Simulation summary

With r2SCAN, we obtain for Ga2 O12 Te2 Zn3 (P1, #1) an energy of formation of -1.5 eV per atom.
With r2SCAN+U, we obtain for Ni1 O6 Os1 Sr1 (P312, #149) (remark: the magnetic order is undecided) a largest atomic moment of 1.63 μB, a magnetisation of 0.19 T and a lead of parallel spins over the best other order of 0.0 meV per magnetic atom.
With r2SCAN, we obtain for MnFe2Au (Pmma) a largest atomic moment of 3.92 μB, a magnetisation of 0.00 T, a size of the spin polarisation at Fermi level of 0.0 % and a lead of parallel spins over the best other order of -23 meV per magnetic atom.
With r2SCAN, we obtain for Ge1 Ni2 Ti1 (Fm-3m, #225) an energy of formation of -0.5 eV per atom.
Calculations on BeHF (P32) with r2SCAN+rVV10 yield an energy of formation of -1.8 eV per atom.
Calculations on BaHgGeTe4 (I-4) with r2SCAN+rVV10 yield a volume of 36 Å³ per atom.
Calculations on Mn3 O8 Sb1 (P-421m, #113) with r2SCAN+U yield a density of 5.63 g/cm³ and a states at Fermi level of 0.146 per eV per atom.
With HSE06, we obtain for F4 Mn1 Tl1 (C2/c, #15) a calculated band gap of 3.5 eV.